When a free-standing (001) film of 2 cation layers cut from tetragonal (P42/nmc) Hf0.5Zr0.5O2 (indexed on a 3.6 × 3.6 × 5.2 Å cell, Hf and Zr in alternate planes, with 2 H2O taken up on each face per 26 Å² cell) is calculated with r2SCAN+rVV10 (remark: not checked against measurements; it may have no barrier to the lower form; only metastable), the excess energy over the bulk monoclinic (P21/c) polymorph and free H2O molecules at 0 K is 93.5 meV per cation and the relative energy (vs. this slab's lowest-energy structure found) is 158 meV per cation. When a free-standing (210) film of 8 cation layers cut from antipolar orthorhombic (Pbca) HfO2 (indexed on a 10.0 × 5.2 × 5.0 Å cell, with 3 H2O taken up on each face per 73 Å² cell) is calculated with one-shot HSE06 on r2SCAN+rVV10 orbitals and geometries (remark: not checked against measurements), the excess energy over the bulk monoclinic (P21/c) polymorph and free H2O molecules at 0 K is 189.3 meV per cation and the energy of the parent bulk crystal relative to the bulk monoclinic (P21/c) phase is 56.9 meV per cation.